6H-CdI2 (P-3m1), sheet, 2 layers
functional: PBE+D3(BJ)
energy of cleavage: 0.23 J/m^2

PdAu2Ag (P2/m), Mg_Au defect (next to 2 Ag, 6 Au and 4 Pd), Mg doping level: 25%
functional: PBEsol
unit-cell edge length a: 4.868 Å
lattice parameter b: 2.860 Å
length of lattice vector c: 4.868 Å
avg. dopant–NN distance (12 neighbors): 2.836 Å
relative variation of the volume per atom: -0.533 %